First-principles data

Task: estimate the r²SCAN result for Ge migration by the vacancy mechanism in wurtzite AlN (P63mc) (path: the lowest for long-range travel within one plane, on Al's site, paired with a vacancy of Al, charge -2) (remark: a rival form or path lies close; not checked against measurements).
Answer: volume of migration, defined as +∂Em/∂p -1.4 Å3, dE_m/dε for in-plane biaxial strain, (001) plane (ε > 0 in tension) 83 meV/%, min. dE_m/dε over orientations (uniaxial stress ∥ [100], tensile ε > 0) -27 meV/% and max. dE_m/dε over orientations (uniaxial stress ∥ [100], tensile ε > 0) 142 meV/%

Q: What does HSE06 (partly with r2SCAN force constants) + Boltzmann transport (3- and 4-phonon and isotope scattering) give for wurtzite GaN (P63mc) (averaged over directions) (remark: only informally compared with measurements)?
A: The LTC at 300 K with a 20 nm boundary MFP is 21.4 W/(m K), the LTC at 300 K with a 100 nm boundary MFP is 60.8 W/(m K) and the LTC at 300 K with a 1000 nm boundary MFP is 144 W/(m K).

Task: estimate the ωB97M-V//ωB97X-D3(BJ) result for gaseous RuH2Cl (name: chlorodihydridoruthenium).
Answer: Ru 4d character of the excess-electron orbital in the relaxed anion 69 %, Ru 5s character of the excess-electron orbital in the relaxed anion 24 %, Cl 3p character of the excess-electron orbital in the relaxed anion 5 % and √⟨r²⟩ of the excess-electron orbital at the anion's equilibrium structure 1.5 angstrom

Q: What does RPBE + harmonic transition-state theory on rescaled rev-vdW-DF2 geometries and vibrations give for inward diffusion of O at the Al-terminated γ-TiAl(110) surface (indices of the four-atom cell, 1.5 O atoms/nm², from its most stable site on the surface to that up to 2.15 Å deep) (remark: not checked against measurements)?
A: The log₁₀(k/s⁻¹) at 200 °C is -5.4, the log₁₀(k/s⁻¹) at 300 °C is -2.2 and the log₁₀(k/s⁻¹) at 400 °C is 0.0.

Task: estimate the RPBE//r2SCAN+rVV10 result for the etch step (*Ge)2(*GeH)GeF + HF(g) + HF(g) → (*Ge)2GeF2 + *GeH2 + HF(g) (HF breaking the Ge-Ge dimer bond, with a second HF as the proton's relay) on H/Ge(100)-(2×1) with H-Ge-Ge-H dimers (1.28 nm² cell) (remark: r2SCAN+rVV10 missed its lab check on barriers; a higher saddle may lie on the way).
Answer: barrier height ΔE‡ above the adsorbed pre-reaction complex 1.65 eV, ΔE‡ measured from the separated reactants 1.24 eV and E(TS) − E(adsorbed products) 1.55 eV

Q: What does ωB97M-V//ωB97X-D3(BJ) give for the O⁻ + CrO(NH₂)₂ dissociation channel of isolated CrO₂(NH₂)₂⁻ (remark: not checked against measurements; unsure, as CCSD(T) disagrees; the double hybrid and the other functionals disagree)?
A: The energy of dissociation at 0 K is 5.14 eV.

Q: What does r²SCAN give for a Ga atom (bonded to 4 O; 3.62 Å from the defect) at an O vacancy holding one H (charge +1; as H on metal; the missing O was bonded to 2 Ga and 2 Zn; nearest metals Ga at 1.7 Å, Zn at 2.5 Å, Zn at 2.7 Å, Zn at 3.4 Å and Ga at 3.6 Å) in amorphous Ga-Zn-O with Ga:Zn = 1:2 (remark: not checked against measurements; a learned potential made the glass; includes a lasting rearrangement of the glass; without the cell's charged background, about 0.2 eV higher per unit of positive charge; with the core hole its sign may differ)?
A: The initial-state Ga 1s core-level binding energy shift relative to the Ga average in the defect-free film is -0.29 eV and the ΔEB(Ga 1s, initial state) with respect to the same site in the defect-free cell is -0.39 eV.

Task: estimate the rev-vdW-DF2//r2SCAN+rVV10 result for the reaction HfCp(NMe2)3 → C11H22HfN3* + H* (by C-H scission; HfCp(NMe2)3 = (cyclopentadienyl)tris(dimethylamido)hafnium) at a full inhibitor layer of C6H6 (bound by C6H6 → C6H6*; 2.5 per nm²) on clean ruthenium (0001) surface (1.57 nm² cell) (remark: not checked against measurements; includes a rearrangement of the surface; the inhibitors move aside, over an unknown barrier).
Answer: reaction energy with the products still adsorbed, referenced to the separated reactants 0.36 eV

Task: estimate the r2SCAN-D4//ωB97X-D3(BJ) result for the gas-phase dissociation InMe(NiPr2) → InMe + NiPr2 (remark: not checked against measurements).
Answer: dissociation energy at 0 K 1.03 eV

Q: What does HSE06 give for the (V_Hf + V_O) complex in monoclinic HfO₂ (P2₁/c, monoclinic) (charge -1, spin 1/2, on the O site with 3 Hf at a mean 2.08 Å, about C1 symmetry, nucleus: O with 2 Hf at 2.12 to 2.19 Å, with the most spin) (remark: this charge is never the stable one)?
A: The ¹⁷O Fermi contact term is -44.9 MHz, the uniaxial hyperfine constant b of the oxygen-17 nucleus (A∥ = a + 2b) is -129 MHz, the ¹⁷O quadrupolar coupling constant CQ is -15.2 MHz, the electric field gradient asymmetry parameter is 0.10, the local spin population from Voronoi analysis is 0.886 electrons and the s contribution to the site's PAW-sphere spin magnetisation is 0.012 electrons.

Q: What does r²SCAN give for the (N_As + V_As) complex in zincblende GaAs (charge -1, C1 symmetry)?
A: The N–Ga separation averaged over 4 neighbours of the defect's nitrogen atom (64-site supercell, single-k-point sampling) is 2.080 angstrom and the total spin magnetic moment is 0 Bohr magnetons.

Task: estimate the DD-r2SCAN result for Hᵢ in zincblende CdTe (in its lowest form at each charge) (remark: not checked against measurements).
Answer: trace of the relaxation volume tensor for q = +1, EF at the VBM 21.4 Å3, trace of the relaxation volume tensor for q = +1, EF at the CBM 34.7 Å3, dE_f/dε_∥ ((001) biaxial strain, tension positive, charge state +1, EF = E_VBM) -37 meV/%, strain derivative of the defect formation energy for uniaxial stress along [110] (tensile strain positive), charge state +1, EF at the VBM, minimum over defect orientations -22 meV/% and strain coefficient of the formation energy (tension positive) for uniaxial loading along [110] with free lateral relaxation, most positive over orientations, charge +1, Fermi level at EV -15 meV/%

Task: estimate the ωB97M-V/SMD//B3LYP-D4 with no outer waters result for the aqueous species Pd(OH)₃(H₂O)⁻ (square planar, singlet).
Answer: Pd IAO atomic charge 0.93 e, mean IAO fragment charge per hydroxido ligand -0.69 e, q_IAO(H2O ligand) 0.14 e and maximum hydrogen IAO charge 0.437 e

Q: What does r²SCAN give for Sc-doped polar orthorhombic ZrO₂ (Pca2₁) with Sc on 6.25% of cation sites and charge-compensating vacancies on 1.56% of O sites (clamped to the polar phase's (001) plane at +2% biaxial strain, in its own lowest orientation, one quasi-random Zr30Sc2O63 cell) (remark: not checked against measurements)?
A: The computed bandgap energy (counting any defect levels) is 3.91 eV.

Q: What does r2SCAN on r2SCAN+rVV10 geometries give for intact adsorbed acetylacetone (enol) on clean (001)-oriented C54 TiSi₂ surface (coverage 0.64 per nm²) (remark: the thin slab distorts; the surface is metastable, as it has a lower form)?
A: The surface work function in the presence of the adsorbate is 3.37 eV.

Task: estimate the scalar-relativistic r2SCAN result for the Ne + Sr system (two neutral atoms in free space) (lowest electronic state found, relative to the separate atoms) (remark: not checked against measurements).
Answer: two-body interaction energy at 1.8 Å separation 3.082 eV, two-body interaction energy at 2 Å separation 1.393 eV, two-body interaction energy at 2.2 Å separation 0.674 eV, two-body interaction energy at 2.4 Å separation 0.371 eV, two-body interaction energy at 2.6 Å separation 0.235 eV and two-body interaction energy at 2.8 Å separation 0.164 eV